First-principles data

crystal; case; theory; remark; log10 of the backward rate constant in s⁻¹ (300 °C, per site at unit coverages)
Zn(C2H5)2F(ads) → Zn(C2H5)F(ads) + C2H5(ads) on Mo(110); -; harmonic transition-state theory on r2SCAN+rVV10//rev-vdW-DF2; "the same calculation in rev-vdW-DF2 missed its lab check on barriers; only an estimate, as no saddle converged"; 6.8
the reaction O3* → O2* + O* on Ru(0001) precovered with 5.9 O per nm²; 1.02 nm² cell; harmonic transition-state theory on RPBE//rev-vdW-DF2; "no saddle, as the path falls straight to the products; may be too fast, as any rise to the separated fragments isn't counted; a reactant or product has no intact minimum"; -6.2
H loss from CH2OH* to give HCHO* and H* on Si-terminated C49-TiSi2(021) (a axis shortest, b axis longest); -; harmonic transition-state theory on r2SCAN+rVV10//rev-vdW-DF2; "the same calculation in rev-vdW-DF2 missed its lab check on barriers; the surface itself rearranges"; 2.8
the reaction (Cp)* → cyclo[CCHCHCHCH]* + H* on Si-terminated tetragonal MoSi2(112); -; harmonic transition-state theory on rev-vdW-DF2; this method missed its lab check on barriers; 0.1
reaction Rh(Me-amd)(CO)2* → Rh(CH3NC(CH3)NCH2)(CO)2* + H* on Rh(111); Me-amd: N,N'-dimethylacetamidinate; harmonic transition-state theory on r2SCAN+rVV10//rev-vdW-DF2; "the same calculation in rev-vdW-DF2 missed its lab check on barriers; a bond is so stretched that an adsorbate may be little more than its pieces; a ligand is bound by another atom than usual; the slab's lower magnetic state isn't used"; 4.4